{"formula": "Ca2Ni2Ge", "case": "(100) film, about 9 Å thick (on the ordered crystal's own axes), with Sr for the outermost Ca", "xc": "PBEsol", "calculated band gap [eV]": 0.0}
{"formula": "tetragonal WCoNi2", "sg": "I4/mmm", "case": "(100)-oriented surface, 3.5 Å thick", "xc": "HSE06", "calculated band gap [eV]": 0.0}
{"formula": "tetragonal Ta7Mo", "sg": "I4/mmm", "xc": "PBEsol", "bulk modulus [GPa]": 215}
{"formula": "rhombohedral Sr3Lu4O9", "sg": "R3", "case": "Er_Lu (site 1 of 4), 1/8 substitution", "xc": "HSE06", "calculated gap between filled and empty levels [eV]": 5.058, "net spin moment of the cell [μB]": 3, "largest spin moment on one atom [μB]": 2.958}
{"formula": "rhombohedral AsP", "sg": "R-3m", "case": "2D form, 3L", "xc": "vdW-DF3-opt2", "density of states within about 0.2 eV of the Fermi level [states/eV per atom]": 0.130}
{"formula": "cubic SrIrSi", "sg": "P2_13", "case": "(001)-oriented surface, 9.7 Å thick", "xc": "SOGGA", "work function [eV]": 2.2}
{"formula": "trigonal Zr3VIn2C2", "sg": "P3m1", "case": "(11-20)-oriented surface, 8.1 Å thick", "xc": "TASK", "density of states within about 0.2 eV of the Fermi level [states/eV per atom]": 0.494}
{"formula": "CoPt3", "sg": "R-3m", "case": "(11-20) surface, 5.4 Å film", "xc": "HSE12s", "calculated band gap [eV]": 0.0}
{"formula": "monoclinic ordered AlP0.6As0.4", "sg": "C2", "case": "(100)-oriented surface, 4.4 Å thick", "xc": "PBEsol", "surface energy [J/m²]": 1.2}
{"formula": "monoclinic Rh2BiPS2", "sg": "P2_1", "xc": "MACE-MPA-0+D3(BJ) (machine-learned potential)", "transverse speed of sound in a polycrystal [km/s]": 2.816, "elastic Debye temperature [K]": 362.3}
{"formula": "BaCo2F6", "sg": "P-31m", "case": "(11-20) surface, 5.3 Å film", "xc": "r2SCAN+rVV10", "ionization potential [eV]": 5.4}
{"formula": "trigonal Sn2PbP2Se6", "sg": "P-3", "xc": "r2SCAN", "elastic Debye temperature [K]": 160.5}
{"formula": "Sn2O3", "sg": "R-3", "case": "sheet, 1 layer", "xc": "LDA", "mean electron effective mass [electron masses]": 0.87}
{"formula": "tetragonal MnCo3Ga4", "sg": "P4/mmm", "case": "(110)-oriented surface, 9.9 Å thick", "xc": "r2SCAN", "surface energy [J/m²]": 1.4}
{"formula": "rhombohedral Bi6MoO12", "sg": "R-3", "case": "P_O (next to 2 Bi), 1/24 substitution", "xc": "r2SCAN", "net spin moment of the cell [μB]": 1, "largest spin moment on one atom [μB]": 0.481}
{"formula": "orthorhombic Ba4Ti3O10", "sg": "Fmm2", "case": "H_O (site 2 of 4), 1/20 substitution", "xc": "r2SCAN+rVV10", "remark": "doubtful: the moment doesn't fit the electron count, so bands are partly filled on this k-mesh", "net spin moment of the cell [μB]": 0.625, "largest spin moment on one atom [μB]": 0.120}